We ran r2SCAN meta-GGA on Sc2NiPd (P4/mmm, tetragonal) and found that its electronic DOS at the Fermi energy is 0.63 per eV per atom.

We ran r2SCAN meta-GGA on YIrIn2 (Cmcm, orthorhombic) (remark: metallic, and in good metals electrons carry most of the heat) and found that its Pugh's ratio B/G is 2.99, its longitudinal sound velocity vL is 3.93 km s⁻¹, its transverse wave speed cT is 1.89 km s⁻¹, its vm is 2.13 km s⁻¹, its Debye characteristic temperature is 226 K and its minimal lattice thermal conductivity (k_min) is 0.55 W m-1 K-1.